Simulation summary

Task: estimate the transition-state theory on r2SCAN+rVV10 result for the reaction O-[C3H9Si]* + MoCl5 → O-MoCl4* + [C3H9Si]Cl at a full inhibitor layer of (dimethylamino)trimethylsilane (bound by SiMe3(NMe2) + H* → SiC3H9* + C2H7N; 2.5 per nm²) on amorphous Si2N2O functionalized with NH2 at 1.7/nm², OH at 3.4/nm² and NH at 3.4/nm² (1.18 nm² cell, gas at 10 Pa) (remark: not checked against measurements; from a constrained structure, not a true saddle; its edge-sharing tetrahedra may be unusually reactive; one patch of a glass that a learned potential made; the slab has a lower form; with estimated vibrations).
Answer: lg(r_net / s⁻¹) per site, competing pathways excluded, T = 250 °C -16.8, lg(r_net / s⁻¹) per site, competing pathways excluded, T = 400 °C -13.8 and lg(r_net / s⁻¹) per site, competing pathways excluded, T = 550 °C -11.8

Task: estimate the HSE06-D3(BJ)//r2SCAN+rVV10 result for the reaction O-TaCl4* + NH3 → O-TaCl3(NH2)* + HCl (co-reactant's ligand exchange; following O-H* + TaCl5 → O-TaCl4* + HCl; the grafted Ta is bonded to one O and one OH of the surface) on hydroxylated α-cristobalite SiO2(101) with 4.9 single silanols per nm² (1.63 nm² cell) (remark: not checked against measurements).
Answer: E_ads before reaction (negative = bound) -1.54 eV, ΔE_rxn from the separated reactants to the separated products 0.40 eV, reaction energy at the most stable site found, from separated reactants to separated products 0.37 eV, energy of reaction from isolated reactants to adsorbed products, before any product desorbs 0.02 eV and product desorption energy 0.38 eV

Q: What does one-shot HSE06 on r2SCAN+rVV10 orbitals and geometries give for a vacuum-separated HfO2 (011) slab containing 6 cation planes and constructed from the non-centrosymmetric orthorhombic structure (space group Pca2_1) (polar axis c, with 1 × (F⁻ added on the positive face and O replaced by F on the negative face) per 37 Å² cell) (remark: not checked against measurements)?
A: The surface energy (mean of both faces, relative to the crystal and free HF and H2O at 0 K) is 0.92 J/m2, the formation energy relative to bulk monoclinic P21/c and gas-phase HF and H2O at 0 K is 425.5 meV per cation, the E_rel of the parent crystal (reference: bulk monoclinic P21/c) is 71.9 meV per cation, the formation energy per surface charge pair from the bare film and HF, with H2O as byproduct (negative values are favorable) is -4.112 eV and the change in ionization potential relative to the bare film (from the bulk VBM, averaged over both surfaces) is 1.03 eV.

Q: What does rev-vdW-DF2//r2SCAN+rVV10 give for the reaction SiHCl* → Si* + HCl(g) (elimination from an adsorbed fragment; the group's Cl leaves with one of its own H atoms) bridging the two atoms of one dimer (Si and Si) on Si(001)-(2×1) with all other surface sites capped by H (2.36 nm² cell) (remark: not checked against measurements)?
A: The reaction energy to the separated products is 2.25 eV, the pre-desorption reaction energy (to adsorbed products) is 2.14 eV and the product desorption energy is 0.11 eV.

Task: estimate the RPBE result for Sb on the Si site at the coincidence interface between tetragonal MoSi2(110) and Ti-terminated TiN(111) (one solute atom per 0.71 nm², matched at 4:9 surface cells, rotated by 0.1°, TiN strained by 0.9% and 0.6%) (remark: the same calculation in r2SCAN missed its lab check; an idealized interface, with no sites tried inside the TiN; the conductor would break within itself first).
Answer: Rice-Wang strengthening energy per solute atom (positive = strengthening, negative = embrittling), solute remaining on the TiN surface -2.56 eV

Task: estimate the HSE06 on r2SCAN geometries result for an O atom (neighbours Ga at 1.93 Å (which has 4 O), In at 2.20 Å (5 O), In at 2.26 Å (5 O), In at 2.28 Å (5 O); 2.64 Å from the defect) at an O vacancy holding one H (charge -1; as H on metal; the missing O was bonded to 2 In and 1 Ga; nearest metals Ga at 1.8 Å, In at 2.2 Å, In at 2.5 Å, Ga at 3.2 Å and In at 3.5 Å) in InGaZnO4 in a low-density amorphous state at 5.24 g/cm³ (remark: such values missed their lab check; a learned potential made the glass; metals trap two of the electrons, and in HSE06 such forms are almost never as stable as charge +1; includes a lasting rearrangement of the glass; the sign means little, as η is near 1).
Answer: ¹⁷O quadrupole coupling C_Q (eQV_zz/h) 2.34 MHz and asymmetry parameter of the nuclear quadrupole interaction 0.91

Q: What does DFT-r2SCAN give for monoclinic P21/c HfO2 with 6.25% cation-site In doping and 1.56% of O sites vacant for charge compensation (clamped to the polar phase's (001) plane at +2% biaxial strain, in its own lowest orientation, one quasi-random Hf30In2O63 cell) (remark: not checked against measurements)?
A: The average clamped static dielectric constant is 17.4, the static permittivity normal to the film at fixed strain, with its long axis in the film's plane and its twofold axis in the film's plane is 19.6, the average ion-clamped dielectric constant ε_∞ is 4.50, the minimum principal value of the static relative permittivity tensor at fixed strain is 14.6, the median principal value of the static relative permittivity tensor, constant strain is 17.9 and the maximum principal static dielectric constant, strain-clamped is 19.7.

Task: estimate the RPBE ΔSCF on r2SCAN+rVV10 geometries result for a C atom (in C8H24N4Ta; bonded to 3 H and N; one of 8 alike) of reacted Ta(NMe2)5 (split into C8H24N4Ta (on Co and Si) and C2H6N (on Si)) on bare CoSi2(111), ending in a Si-Co-Si trilayer (coverage 0.91 per nm²) (remark: not checked against measurements; other products may be lower).
Answer: C 1s binding energy plus the adsorbate-free surface's work function, minus the 1s binding energy of C bonded to 3 H and N in gas-phase Ta(NMe2)5 -0.42 eV